Calculated properties

[PBEsol ΔSCF on r2SCAN+rVV10 geometries] CH3-terminated amorphous SiO2 (4.1 Si-CH3 nm⁻²), C atom (in a molecule with no bond to the surface; bonded to 3 H and C; one of 4 alike) of intact adsorbed Si(OEt)4, coverage 0.69 per nm² (remark: its lab check passed, but had no case like this; one small patch, and a learned potential made the glass): core-level C 1s binding energy (from the vacuum level of the adsorbate-free surface, calibrated to one measured line) = 289.27 eV
[HSE06 on r2SCAN geometries] amorphous In-Ga oxide (In:Ga = 1:2), Ga atom (bonded to 4 O; 3.00 Å from the defect) at interstitial H (charge -1; as a hydroxyl; nearest metals In at 2.6 Å, In at 2.8 Å, Ga at 2.9 Å, Ga at 3.0 Å and Ga at 3.4 Å) (remark: such values missed their lab check; a learned potential made the glass; metals trap two of the electrons, and in HSE06 such forms are almost never as stable as charge +1): quadrupole coupling C_Q of ⁷¹Ga = 21.5 MHz